Calculated properties

When NiB (space group Pnma) is calculated with WC, the DOS near E_F (about ±0.2 eV) is 0.403 states/eV per atom.

When BaAu (space group P63/mmc) (on the lattice of BaIr) is calculated with WC, the DOS near E_F (about ±0.2 eV) is 0.795 states/eV per atom and the average Fermi velocity is 4.133 10⁵ m/s.

When FeB-type TiSi (space group Pnma) (+1.6% biaxial strain in the (100) plane) is calculated with DFT-HSE06, the DOS near E_F (about ±0.2 eV) is 0.190 states/eV per atom, the strain energy per atom is 7.030 meV/atom and the ⟨σ_∥⟩ (tension positive) is 4.749 GPa.

We ran DFT-PBEsol on Au₃Cu (space group I4/mmm) ((100) in-plane biaxial strain of +2.4%, no out-of-plane cell relaxation) and found that its DOS near E_F (about ±0.2 eV) is 0.286 states/eV per atom, its average Fermi velocity is 11.02 10⁵ m/s, its strain energy per atom is 18.08 meV/atom and its ⟨σ_∥⟩ (tension positive) is 7.213 GPa.

When WRuAl₂ (space group P4/mmm) is calculated with HISS, the DOS near E_F (about ±0.2 eV) is 0.500 states/eV per atom and the average Fermi velocity is 6.331 10⁵ m/s.

When Zr₂Ir₃Cd₂ (space group R-3m) (uniaxial strain ε = +1.2% along [1-100]) is calculated with DFT-PBEsol, the DOS near E_F (about ±0.2 eV) is 0.502 states/eV per atom, the strain energy per atom is 1.275 meV/atom and the tension-positive uniaxial stress is 1.798 GPa.

We ran DFT-r2SCAN on ordered NiGa₀.₅Al₀.₅ (space group Fm-3m) and found that its DOS near E_F (about ±0.2 eV) is 0.414 states/eV per atom, its average Fermi velocity is 7.300 10⁵ m/s, its isotropically averaged Drude plasma energy is 7.339 eV and its orientation-averaged ρλ product is 7.209 10⁻¹⁶ Ω m².

When TiGe (space group P2₁3) is calculated with r²SCAN-L, the DOS near E_F (about ±0.2 eV) is 0.961 states/eV per atom.